Formula	Space group	Case	Functional	Remark	Result
SrMgAgZn	R3m	(11-20) surface, 4.7 Å film	WC	-	electronic density of states near the Fermi level (within about 0.2 eV) 0.598 states/eV per atom
Ta4InSe4S4	F-43m	(001) surface, 15.6 Å film	TM	-	electronic density of states near the Fermi level (within about 0.2 eV) 0.376 states/eV per atom
HfTi4C2N3	C2/m	(001) surface, 4.8 Å film	r²SCAN+SOC	-	electronic density of states near the Fermi level (within about 0.2 eV) 0.337 states/eV per atom
La3Ba	-	thin film exposing the (11-20) face, about 11 Å thick	HSE06	-	electronic density of states near the Fermi level (within about 0.2 eV) 1.341 states/eV per atom
Zr3PtNi2Zn3	P-62m	(10-10) surface, 12.0 Å film	r²SCAN+rVV10	-	electronic density of states near the Fermi level (within about 0.2 eV) 0.713 states/eV per atom
(11-20) AuTa4SiC2 surface	No. 187	7.9 Å film	PBEsol	-	electronic density of states near the Fermi level (within about 0.2 eV) 0.507 states/eV per atom
CrMnIrSi	F-43m	(110) surface, 8.2 Å film	HSE06	doubtful	electronic density of states near the Fermi level (within about 0.2 eV) 0.215 states/eV per atom; electron spin polarization in an energy window around EF 42.28 %; maximum spin magnetic moment on a single atom 4.128 μB
(100) PtCo3 surface	No. 139	9.0 Å film	PBEsol	-	electronic density of states near the Fermi level (within about 0.2 eV) 1.288 states/eV per atom; electron spin polarization in an energy window around EF -78.13 %; maximum spin magnetic moment on a single atom 1.959 μB
SnInCu	-	thin film exposing the (101) face, about 11 Å thick ({111} on the underlying cubic axes)	HSE06	doubtful	electronic density of states near the Fermi level (within about 0.2 eV) 0.319 states/eV per atom
PdAu3Cu2In3	P-62m	(10-10) surface, 13.2 Å film	BLYP	doubtful	electronic density of states near the Fermi level (within about 0.2 eV) 0.312 states/eV per atom
(001) Sn4Pt3 surface	No. 12	10.8 Å film	HSE12s	-	electronic density of states near the Fermi level (within about 0.2 eV) 0.413 states/eV per atom
AlNiSc	No. 189	-	LDA	doubtful	electronic density of states near the Fermi level (within about 0.2 eV) 0.756 states/eV per atom
(001) TiHf2N2 surface	No. 12	11.3 Å film	HSE06	-	electronic density of states near the Fermi level (within about 0.2 eV) 0.386 states/eV per atom
Ti2TaNb8	-	(001) film, about 12 Å thick (on the ordered crystal's own axes)	PBEsol	-	electronic density of states near the Fermi level (within about 0.2 eV) 1.483 states/eV per atom
Pd5RuGeSi2	No. 38	-	r²SCAN+SOC	-	electronic density of states near the Fermi level (within about 0.2 eV) 0.433 states/eV per atom
(110) CrW4V5 surface	No. 123	8.5 Å film	r²SCAN	-	electronic density of states near the Fermi level (within about 0.2 eV) 0.896 states/eV per atom